Computed values

## amorphous InGaZnO4, O atom (neighbours Ga at 1.87 Å (which has 5 O), Zn at 2.03 Å (4 O), In at 2.13 Å (5 O); 3.3 Å from the defect) at an O vacancy (charge +1; the missing O was bonded to 3 In and 1 Zn; nearest metals In at 2.1 Å, In at 2.3 Å, In at 2.4 Å, Zn at 2.4 Å and Zn at 3.0 Å)
r2SCAN results
remark: a learned potential made the glass; it may ionize in a larger cell; this form is never the stable one in HSE06
s-projected atomic spin population (PAW sphere): 0.005 electrons
p-orbital spin population in the atom's PAW sphere: 0.055 electrons